Computed values

formula & space group & method & result \\
\hline
HfO$_{6}$Sn$_{2}$Zr & Pc & r²SCAN+rVV10 & volume 13.8 Å³ per atom \\
B$_{2}$GaInO$_{6}$ & R$\bar{3}$ & r2SCAN & bulk modulus 194 GPa \\